{"formula": "Ti2CuPdAl2", "sg": "C2/m", "xc": "SevenNet-0 (machine-learned potential)", "ΔEf [eV/atom]": -0.50}
{"formula": "TiNbVW", "sg": "F-43m", "case": "-0.75% biaxial strain in the (001) plane", "xc": "optB88-vdW", "electronic density of states near the Fermi level (within about 0.2 eV) [states/eV per atom]": 1.682, "Fermi velocity averaged over the Fermi surface [10⁵ m/s]": 3.796, "strain energy [meV atom⁻¹]": 1.367, "average in-plane normal stress (+ tensile, − compressive) [GPa]": -2.052}
{"formula": "Mg2C3 (dimagnesium tricarbide)", "sg": "Pnnm", "case": "-3.6% biaxial strain in the (001) plane", "xc": "DFT-PBEsol", "lowest zone-center optical phonon frequency (negative if imaginary) [cm⁻¹]": 98.24, "one-third of the trace of the high-frequency dielectric tensor": 5.673, "n∞ (orientational average)": 2.382}
{"formula": "Zr3AgZn2", "sg": "P4/mmm", "case": "+1.6% biaxial strain in the (001) plane", "xc": "PET-MAD-S 1.6 (machine-learned potential)", "remark": "without LO-TO splitting", "highest-frequency Γ mode without LO–TO splitting [cm⁻¹]": 185}
{"formula": "BaCu2Te2", "sg": "I4/mmm", "xc": "TM", "ΔEf [eV/atom]": -0.70}
{"formula": "GaBr2I", "sg": "P-1", "case": "at 2 GPa", "xc": "PET-OMat-S+D3(BJ) (machine-learned potential)", "remark": "without LO-TO splitting", "highest-frequency Γ mode without LO–TO splitting [cm⁻¹]": 308}
{"formula": "hexagonal InFeO3", "sg": "P63/mmc", "case": "at 3 GPa", "xc": "DFT (LDA)", "remark": "not the ground state", "total magnetic moment per atom [μ_B/atom]": 0.54}
{"formula": "Zr3S5Se", "sg": "Cm", "case": "on the lattice of Sn3S5Se", "xc": "PET-MAD-S 1.6+D3(BJ) (machine-learned potential)", "lowest zone-center optical phonon frequency (negative if imaginary) [cm⁻¹]": 59.25}